First-principles data

Cr1 O6 Sb1 Y1 (space group Cc, no. 9) by r2SCAN+U => magnetization M 0.22 μB per atom
Al1 Ga2 O6 Sc1 (space group R3, no. 146) by r²SCAN => magnetization M 0.00 μB per atom
O6 Pt1 V2 (space group P42/mnm, no. 136) by r²SCAN => magnetization M 0.00 μB per atom
As3 S6 Sc1 (space group P3, no. 143) by r2SCAN+rVV10 => magnetization M 0.00 μB per atom